Calculated properties

Within HSE06, oxygen vacancy (V_O) in amorphous indium gallium zinc oxide with In:Ga:Zn = 10:1:1 (site-averaged value) (remark: a learned potential made the glass; not checked against measurements) is found to have a lowest single-hop barrier, charge +2, vacancy moving of 0.51 eV.

CH2 on the mixed aluminum/cobalt-terminated CoAl (110) surface was studied in rev-vdW-DF2 (remark: this method missed its lab check), where its formation energy w.r.t. CH4(g) + H2(g) equals 0.79 eV.

Within DLPNO-CCSD(T)/CBS//B3LYP-D4 plus ωB97M-V/SMD solvation, Al–F bond cleavage in AlF2(H2O)3-F by HF in aqueous solution (3 additional explicit water molecules, 1 M etchant, pathway in which the metal first binds the incoming group) (remark: this method missed its lab check) is found to have a ΔG(separated reactants → reactant complex) at 25 °C of 2.7 kJ mol⁻¹, a Gibbs energy of activation for TS1 measured from the separated reactants (Al-F formation and H transfer, 25 °C) of 26.3 kJ mol⁻¹, a Gibbs energy with respect to the infinitely separated reactants of the intermediate with the bond intact and a new group other than water coordinated to the metal at 25 °C of -3.4 kJ mol⁻¹, a free-energy change from the separated reactants to the second transition state (Al–F bond scission accompanied by hydrogen transfer) at 25 °C of 25.7 kJ mol⁻¹ and a ΔGPC relative to isolated reactants (T = 25 °C) of 10.5 kJ mol⁻¹.

Within rev-vdW-DF2, Mo(PhEt) adsorbed on Mo(110) (PhEt: ethylbenzene) is found to have a net Bader charge of the adsorbate of -1.12 e, a Δφ on adsorption at 1.12 nm² per adsorbate of -0.98 eV and a harmonic ν_max of the adsorbate of 3066 1/cm.

Within r2SCAN+rVV10, the reaction H2 → H* + H* (opening one of the surface's Si-Si bonds) on Si(100)-(2×1), with one H on each dimer atom (1.18 nm² cell) is found to have a length of the new H-Si bond in the product (shorter of two) of 1.49 Å and a length of the new H-Si bond in the product (longer of two) of 1.49 Å.

Within scalar-relativistic r2SCAN, an isolated pair of neutral Co and Pt atoms (lowest electronic state found, spin-unrestricted) is found to have an expectation value of S² at a separation of 0.8 Å of 3.76, an expectation value of S² at a separation of 0.9 Å of 3.76, an expectation value of S² at a separation of 1 Å of 3.75, an expectation value of S² at a separation of 1.1 Å of 3.75, an expectation value of S² at a separation of 1.2 Å of 3.75 and an expectation value of S² at a separation of 1.3 Å of 3.76.

RhAl (CsCl prototype), Σ5 (310)[001] symmetric tilt GB, W on Al site (areal solute density 1/0.84 nm⁻²) was studied in PBEsol (remark: not checked against measurements), where its effect of solute on work of separation, per solute atom, Rice-Wang (positive = cohesion-enhancing, negative = embrittling), without solute rearrangement to other surface sites equals 0.68 eV.

Within PBE0-D3(BJ)/SMD//B3LYP-D4, the attack by the O atom of aqueous NH2OH on SiO2 (modeled by the Si(OSiH3)3-OH cluster) with rupture of the Si–O bond (with 3 extra explicit water molecules and 1 M etchant, via an associative route) (remark: this method missed its lab check; the change with temperature is unreliable) is found to have a log10 k (Eyring, per bond, k in s⁻¹, 80 °C, 1 M etchant) of -1.1.

Within r2SCAN-D4/SMD//B3LYP-D4 with no outer waters, the aqueous conversion of [Cu(CH3O3S)(H2O)5]⁺ (octahedral, doublet, ligand bound by 1 sulfuryl O) to [Cu(CH3O3S)(H2O)3]⁺ (square planar, doublet, ligand bound by 1 sulfuryl O) (balanced by liquid water; ligand, in any protonation state: methanesulfonate) (remark: not checked against measurements) is found to have a standard Gibbs free energy change at 25 °C of 20.0 kJ mol⁻¹.

Within r2SCAN-D4//ωB97X-D3(BJ), the gas-phase oxygen transfer MoO2(acac)2 + CO → MoO(acac)2 + CO2 (acac: acetylacetonate) (remark: the same calculation in ωB97M-V missed its lab check on transition metals' reaction enthalpies) is found to have a heat of reaction ΔH at 298 K of 20.8 kJ mol⁻¹.

Ge (Fd-3m) with Pb on 1.56% of the Ge sites (6.8×10²⁰ cm⁻³) (periodic array of neutral dopants, at the undoped r2SCAN lattice, no spin-orbit coupling, conduction band edge taken at L) was studied in LAK on r2SCAN geometries (remark: not checked against measurements), where its conduction valley offset ΔEΓ from the band edge (undoped host) equals 0.032 eV, its Γ-valley energy relative to the conduction band edge (doped minus undoped) equals 0.005 eV, its undoped-host conduction valley offset from the CBM at 0.81 along Γ→X equals 0.301 eV and its doped-minus-undoped energy of the conduction valley at fraction 0.81 along Γ–X, each referenced to its own band edge equals -0.001 eV.

the reaction CH3CH* → CH3C* + H* on Ru/Si-terminated CsCl-type RuSi(110) was studied in harmonic transition-state theory on RPBE//rev-vdW-DF2, where its log10(k1/s⁻¹), forward step, T = 200 °C equals 11.6, its log10(k1/s⁻¹), forward step, T = 300 °C equals 11.9, its log10(k1/s⁻¹), forward step, T = 400 °C equals 12.1 and its log10 of the reverse rate constant in s⁻¹ at 300 °C, per site at unit coverages equals 9.9.

A H atom occupying a F lattice site in rhombohedral yttrium oxyfluoride (#166) was studied in r2SCAN (remark: may be far off, from a poor partition), where its Bader charge on H for defect charge state q = +2 equals 0.57 e, its Bader charge on H for defect charge state q = 0 equals -0.71 e, its Bader charge on H for defect charge state q = -1 equals -0.85 e and its Bader charge on H for defect charge state q = -2 equals -0.75 e.

Within r2SCAN-D4//ωB97X-D3(BJ), Lu(OH)2(g) dissociating to Lu(OH)(g) and OH(g) (remark: not checked against measurements) is found to have a bond cleavage energy at 0 K of 4.80 eV.

An O atom (bonded to 2 In, 1 Ga and 1 Zn; 2.90 Å from the defect) at an O vacancy (charge +2; the missing O was bonded to 3 In and 1 Zn; nearest metals In at 2.2 Å, In at 2.3 Å, In at 2.6 Å, Zn at 2.7 Å and Ga at 3.1 Å) in InGaZnO4 quenched into the amorphous state at 3 K ps⁻¹ was studied in LAK on r2SCAN geometries (remark: such values missed their lab check; a learned potential made the glass), where its nuclear quadrupole coupling constant C_Q of ¹⁷O equals 2.04 MHz.

the gas-phase reaction MoOF4 + C6H5OH → MoO(OC6H5)F3 + HF (second reactant: a molecular model of a phenolic hydroxyl; surface modeled: an oxidised carbon mask, or a resist) was studied in PBE0-D3(BJ)//ωB97X-D3(BJ) (remark: not checked against measurements), where its heat of reaction ΔH at 298 K equals -4.3 kJ mol⁻¹.

Within HSE06 on r2SCAN geometries, a Zn atom (bonded to 4 O; 3.56 Å from the defect) at an O vacancy holding one H (charge -1; as H on metal; the missing O was bonded to 2 Ga and 1 Zn; nearest metals Ga at 1.6 Å, Zn at 2.0 Å, In at 3.0 Å, Zn at 3.2 Å and Zn at 3.4 Å) in a-InGaZnO (In:Ga:Zn = 1:1:2) (remark: such values missed their lab check; a learned potential made the glass; it may ionize in a larger cell; metals trap two of the electrons, and in HSE06 such forms are almost never as stable as charge +1; includes a lasting rearrangement of the glass) is found to have an electric quadrupole interaction constant C_Q(⁶⁷Zn) of -13.1 MHz.

The reaction HexSH → C6H13S* + H* (by C-H scission; HexSH = hexanethiol) on bare (0001) face of ruthenium (in-plane cell area 1.01 nm², pressure of the gas 10 Pa) was studied in transition-state theory on optB88-vdW//r2SCAN+rVV10 (remark: r2SCAN+rVV10 missed its lab check on sticking probabilities; a lower path may exist; assumes that the H is carried off; with estimated vibrations), where its base-10 logarithm of the per-site net rate in s⁻¹ at 150 °C, assuming no competing reactions equals 3.8, its base-10 logarithm of the per-site net rate in s⁻¹ at 250 °C, assuming no competing reactions equals 4.3, its base-10 logarithm of the per-site net rate in s⁻¹ at 350 °C, assuming no competing reactions equals 4.3 and its base-10 logarithm of the per-site net rate in s⁻¹ at 450 °C, assuming no competing reactions equals 4.3.

Within r2SCAN, an O vacancy with added H near the interface of SiO2 on Si(001) (model 2) (located in Si, interface 1 at a distance of 0.8 Å) (remark: one site in one model; shallow levels aren't counted; the passivant doesn't stay bonded at the defect; includes a wider rearrangement of the stack) is found to have a most stable defect charge state with the Fermi energy at the top of the silicon valence band of 1 e and a thermodynamically stable charge state for EF at the Si CBM of -1 e.

the CsCl-type NiAl Σ3 (112)[1-10] symmetric tilt boundary with interstitial B (GB solute coverage = 1.24 atoms nm⁻²) was studied in r2SCAN (remark: not checked against measurements), where its most-stable-site segregation energy, bulk NiAl same-site reference, negative when bound equals -1.83 eV.

a-InGaZnO (In:Ga:Zn = 3:1:2) with one O atom replaced by N (O site, originally CN = 3 with r(O–In) = 2.08, 2.09, 2.12 Å) was studied in HISS (remark: a learned potential made the glass; not checked against measurements, and a related check on crystals missed; a single hole may be bound too weakly; one site in one model), where its donor ionization energy (+/0) equals 1.63 eV, its trap depth Ec − Et (0/-) equals 0.41 eV, its trap level Et − Ev (+/0) equals 1.41 eV and its acceptor ionization energy (0/-) equals 2.64 eV.

A Ga atom (bonded to 4 O; 2.66 Å from the defect) at an O vacancy (charge +2; the missing O was bonded to 3 Ga; nearest metals Ga at 1.9 Å, Ga at 2.0 Å, Ga at 2.1 Å, Ga at 2.7 Å and Ga at 2.9 Å) in amorphous Ga2O3 was studied in r2SCAN (remark: not checked against measurements; a learned potential made the glass; without the cell's charged background, about 0.2 eV higher per unit of positive charge; with the core hole its sign may differ), where its initial-state ΔBE(Ga 1s) vs. the Ga mean in the defect-free film equals 0.17 eV and its Ga 1s binding energy shift in the initial-state approximation, relative to the same atom without the defect equals -0.15 eV.

Within PBEsol, amorphous Rh80C20 (a-Rh80C20) (quenched from the melt) (remark: some light atoms bonded to each other; not fully relaxed; a learned potential made the glass) is found to have a minimum C–C interatomic distance of 1.41 Å, a C–Rh distance of closest approach of 1.88 Å and a minimum Rh–Rh interatomic distance of 2.36 Å.

Within r2SCAN ΔSCF on HSE06 geometries, an O atom (bonded to 2 Si at 1.61 Å with an angle of 149°; 3.2 Å from the defect's centre; 0.8 Å into the amorphous SiO2 from the interface) at a Si dangling bond (backed by two Si and one Ge, a model of the Pb1 centre) (charge 0; spin moment 1 μB; 1.0 Å into the Si0.75Ge0.25 from the interface) in a stack of SiO2/strained-Si0.75Ge0.25(001) (in-plane lattice constant of Si) (remark: atoms' shifts narrowly missed their lab check; one small model of the interface; the alloy is an ordered stand-in; the mean of any spin-split line) is found to have an O 1s CLS vs. mean BE inside defect-free a-SiO2 of -0.70 eV.

The reaction Ge-H* + MoO2Cl2 → Ge-MoO2Cl* + HCl (ligand exchange on a hydrogen-ended surface) on dimerized Ge(100)-(2×1), θ(H) = 1 ML, one H on every dimer atom (1.28 nm² slab cell) was studied in transition-state theory on HSE06-D3(BJ)//r2SCAN+rVV10 (remark: not checked against measurements), where its log10 of the rate in s⁻¹ per unoccupied site for gas-phase reactant at 1 Torr crossing the barrier at 100 °C equals -4.2, its log10 of the rate in s⁻¹ per unoccupied site for gas-phase reactant at 1 Torr crossing the barrier at 200 °C equals -3.1, its log10 of the rate in s⁻¹ per unoccupied site for gas-phase reactant at 1 Torr crossing the barrier at 300 °C equals -2.3, its log10 of the rate in s⁻¹ per unoccupied site for gas-phase reactant at 1 Torr crossing the barrier at 400 °C equals -1.7, its log10 of the surface reaction rate constant in s⁻¹, starting from the adsorbed state, at 100 °C equals -0.7 and its log10 of the surface reaction rate constant in s⁻¹, starting from the adsorbed state, at 200 °C equals 2.1.

Cd migration along the Σ5 (310)[001] symmetric tilt grain boundary in fcc Cu was studied in r2SCAN (remark: this method missed its lab check; may depend on the cell's width), where its migration barrier of the Cd_Cu–V_Cu complex in the [001] direction equals 1.40 eV and its energy barrier for Cd interstitial or interstitialcy migration along [001] equals 1.44 eV.

Within r2SCAN, migration of the Ru interstitial in bixbyite indium(III) oxide (path: the lowest for long-range travel, charge +2) (remark: a change of spin could lower the barrier; a doubtful electronic state; not checked against measurements) is found to have an E_mig of 2.20 eV and a volume of migration, defined as +∂Em/∂p of 9.5 Å3.

Within one-shot HSE06 on r2SCAN+rVV10 orbitals and geometries, a free-standing (100) film of 8 cation layers cut from rock salt (Fm-3m) MgO (2×2 cell, with 2 HCl taken up on each face per 35 Å² cell) (remark: not checked against measurements) is found to have a surface formation energy (mean of both faces, relative to the crystal and free HCl at 0 K) of 0.37 J m-2, an energy relative to the bulk rock salt (Fm-3m) phase and free HCl at 0 K of 50.8 meV per cation and a reaction energy per HCl taken up by the bare film (negative if exothermic) of -0.666 eV.

NMe3 adsorbed on bare CoSi2(111), ending in a Si-Co-Si trilayer (associative (non-dissociative) adsorption at 0.91 nm⁻²) was studied in r2SCAN+rVV10, where its shortest N-Si bond length between adsorbate and surface equals 2.04 Å, its maximum change in C–N bond length upon adsorption equals 0.035 Å and its maximum change in C–H bond length upon adsorption equals -0.016 Å.

Within rev-vdW-DF2, SiH2OH* dissociation to SiHOH* + H* at the (110) surface of tungsten (remark: this method missed its lab check) is found to have a barrier height from the adsorbed reactant to the transition state of 0.03 eV.

Within r2SCAN, a N vacancy in 2H-aluminum nitride (charge +3, atom: Al with 3 N at 1.80 to 1.81 Å, 2.3 Å from the defect) is found to have a ground-state partial charge on aluminum from Bader analysis of 2.32 e and an Al Bader charge variation ΔQ with respect to the perfect lattice of -0.08 e.

Within PBE0-D3(BJ)//ωB97X-D3(BJ), gaseous La(iPrCp) (name: (isopropylcyclopentadienyl)lanthanum) (remark: not checked against measurements) is found to have a VDE of the anion of 0.62 eV.